[r2SCAN with independent particles and HSE06's gap] PtGeS (space group Pca2_1): theoretical maximum solar cell efficiency for a film 50 nm thick = 12.3 %
[an independent-particle absorption spectrum (r2SCAN+rVV10, shifted to HSE06's gap)] ordered CsAuBr0.5Cl2.5 (space group I4mm): theoretical maximum solar cell efficiency for a film 50 nm thick = 27.2 %, birefringence at 589 nm = 0.347, optical constant n at 589 nm = 1.58, calculated optical absorption edge minus bandgap = 0.05 eV
[r2SCAN with independent particles and HSE06's gap] RhSeBr (space group P63mc): theoretical maximum solar cell efficiency for a film 50 nm thick = 12.5 %
[r2SCAN with independent particles and HSE06's gap] KCuTiS3 (space group Pnma): theoretical maximum solar cell efficiency for a film 50 nm thick = 12.6 %
[r2SCAN with independent particles and HSE06's gap] ScCuBaTe3 (space group Cmcm): theoretical maximum solar cell efficiency for a film 50 nm thick = 8.0 %
[r2SCAN with independent particles and HSE06's gap] Pd2KSe3 (space group P-3m1): theoretical maximum solar cell efficiency for a film 50 nm thick = 23.5 %
[r2SCAN with independent particles and HSE06's gap] InSiTe3 (space group P-31m): theoretical maximum solar cell efficiency for a film 50 nm thick = 10.2 %
[an independent-particle absorption spectrum (r2SCAN+rVV10, shifted to HSE06's gap)] Mo2LiTe4F (space group P6_3/mmc): theoretical maximum solar cell efficiency for a film 50 nm thick = 22.9 %, birefringence at 589 nm = 1.663, optical constant n at 589 nm = 4.46, calculated optical absorption edge minus bandgap = 0.11 eV
[an independent-particle absorption spectrum (r2SCAN+rVV10, shifted to HSE06's gap)] BaNa4P2 (space group R-3m): theoretical maximum solar cell efficiency for a film 50 nm thick = 15.3 %, birefringence at 589 nm = 0.200, optical constant n at 589 nm = 3.28, calculated optical absorption edge minus bandgap = 0.05 eV